Calculated properties

| crystal | symmetry | system | functional | remark | result | lab value |
|---|---|---|---|---|---|---|
| SrPdCl$_4$ | #140 | - | PET-OMat-S+D3(BJ) (machine-learned potential) | - | formation energy from the elements -1.72 eV atom⁻¹ | - |
| rhombohedral perovskite CsGeI$_3$ | - | - | HSE06 | - | computed energy band gap 1.49 eV | band gap 1.53 eV |
| AgInSn$_2$ | #123 | +6.75% [100]/[001] shear strain | TM | doubtful | energy difference ΔE with respect to the unstrained lattice 3.948 meV per atom | - |
| ordered Ti$_{0.5}$Zr$_{0.5}$Zn | #123 | in the ScZrZn$_2$ lattice | r2SCAN | - | mean nearest-neighbour (NN) spacing 2.834 Å; mean distance between the titanium site and the 8 closest atoms 2.786 Å | - |
| Ag$_2$CoBr$_4$ | #121 | - | PBEsol+DMFT | - | largest paramagnetic-state d-shell local moment at long times 2.898 μ_B; max. d-shell μ$_{inst}$ 2.917 μ_B | - |
| HfPtSSe$_3$ | #156 | at 6 GPa | v2-sregTM | - | density of states within about 0.2 eV of the Fermi energy 0.143 states/eV per atom | - |
| Rh4Ni | I4/m | - | MACE-MPA-0 (machine-learned potential) | - | bulk modulus 266 GPa | - |
| InAl3PSb3 | R3m | -3% uniaxial strain along [11-20] | AM05 | - | computed energy band gap 0.16 eV | - |
| Pb$_2$ZnO$_2$BrCl | #8 | - | rVV10 | - | volume 21.6 Å³/atom | - |
| Zr$_3$Sc$_3$Ru$_2$Au$_4$ | #139 | - | HISS | - | density of states within about 0.4 eV of the Fermi energy 0.411 states/eV per atom | - |
| CaGeBr$_4$ | #12 | - | HSE06 | - | computed energy band gap 3.39 eV | - |
| CaBi | #194 | biaxially strained by +1.6% in the (0001) plane | LDA | doubtful | energy difference ΔE with respect to the unstrained lattice 4.082 meV per atom | - |
| ordered Mg$_{0.25}$Cd$_{0.25}$Zn$_{0.5}$Te$_{0.5}$S$_{0.5}$ | #3 | - | PET-OMAD-S (machine-learned potential) | - | volume 25.7 Å³/atom | - |
| LaNiO$_2$ | #123 | biaxially strained by -1% in the (100) plane | r2SCAN | doubtful | volume 13.0 Å³/atom | - |
| CaMgCu | #107 | - | SCAN | doubtful | density of states within about 0.2 eV of the Fermi energy 0.528 states/eV per atom | - |
| K$_2$SnNbO$_6$ | #225 | - | r2SCAN | - | volume 13.2 Å³/atom | - |
| MnGe | #191 | - | HSE06 | doubtful; without LO-TO splitting | top zone-centre optical mode 303 cm^-1 | - |
| La$_2$GeCN$_4$F$_2$ | #12 | - | HSE06 | - | direction-averaged hole mass m$_h$ (harmonic mean) 0.799 mₑ | - |
| Mn$_2$CoGe | #216 | -0.75% strain applied along the [001] axis | PBEsol | doubtful | density of states within about 0.2 eV of the Fermi energy 0.827 states/eV per atom; Fermi-surface average of v$_F$ 1.244 10⁵ m/s; spin polarization near the Fermi level 97.36 %; largest on-site spin moment 2.634 μ_B; energy difference ΔE with respect to the unstrained lattice 0.217 meV per atom; uniaxial stress σ (positive in tension) -0.917 GPa | - |
| Cd2SeTe | I-42d | at 0.5 GPa | WC | - | volume 30.5 Å³/atom | - |
| ZrSn$_2$Se$_6$ | #12 | - | rVV10 | - | formation energy from the elements -0.60 eV atom⁻¹ | - |
| MnTiF6 | Fm-3m | +1% uniaxial strain along [111] | PBEsol | without LO-TO splitting | top zone-centre optical mode 615 cm^-1 | - |
| 2H-SiC | - | biaxially strained by +0.8% in the (11$\bar{2}$0) plane | PBEsol | - | computed direct gap E$_g$,dir 3.850 eV | unstrained SiC (cubic, F-43m): smallest direct gap 6.0 eV (300 K) |
| LuYO$_4$ | #8 | - | PBEsol | - | bulk modulus 164 GPa | - |